{"compound": "Al8HfSc3", "space_group": "P3m1", "system": "neutral scandium-site vacancy (next to 12 Al, 1 Hf and 3 Sc), 36-atom cell, from the pure elements", "method": "DFT-LDA", "remark": "doubtful: it includes the strain energy of another functional's geometry", "formation enthalpy [eV]": 2.91}
{"compound": "thortveitite-type In2Ge2O7", "space_group": "C2/m", "system": "Li substituting for In, 1 in 6", "method": "HSE", "substitution energy E_sub [eV]": 4.68}
{"compound": "SnSi4CGe4", "space_group": "P1", "method": "GFN1-xTB (tight binding)", "energy of mixing ΔE_mix (reference states: Si5CGe4 and Sn5CGe4, both in space group I-4) [meV/atom]": -42.33}
{"compound": "MoSSe", "space_group": "R3m", "system": "nanosheet, 2 layers", "method": "DFT-LDA", "remark": "doubtful", "EA [eV]": 3.88}
{"compound": "CuNa5O2S", "space_group": "P4/mmm", "system": "magnesium-on-copper substitution, 1 in 4", "method": "WC", "remark": "doubtful: it includes the strain energy of another functional's geometry", "substitution energy E_sub [eV]": -0.63}
{"compound": "Pt3TeS4Se", "system": "neutral sulfur-site vacancy (site 2 of 2) in a sheet, 36-atom cell", "method": "HSE", "remark": "doubtful", "EA [eV]": 4.13}
{"compound": "InZn2Pt9", "space_group": "P4/mmm", "system": "neutral platinum-site vacancy (site 1 of 4), 24-atom cell, from the pure elements", "method": "HSE", "remark": "doubtful: it includes the strain energy of another functional's geometry", "formation enthalpy [eV]": 1.43}
{"compound": "TiGeO4", "space_group": "Cmmm", "system": "neutral interstitial hydrogen atom, 24-atom cell, from the pure elements", "method": "MS-PBEl", "remark": "doubtful: it includes the strain energy of another functional's geometry", "formation enthalpy [eV]": 0.81}
{"compound": "NiWO4", "space_group": "P2/c", "system": "Gd substituting for W, 1 in 4", "method": "HSE", "remark": "not the ground state; doubtful", "total spin moment per cell [μ_B]": 12}
{"compound": "delta-Ni2Al3", "method": "HSE", "computed bandgap energy [eV]": 0.00}
{"compound": "InAlBP3", "space_group": "Pmn21", "method": "r²SCAN", "computed Eg (direct) [eV]": 0.790}
{"compound": "scheelite-type SrMoO4", "space_group": "I41/a", "method": "GW (G0W0 from HSE06)", "computed largest energy gap near the Fermi level [eV]": 6.403, "computed energy separation between the highest filled and lowest empty states [eV]": 6.403}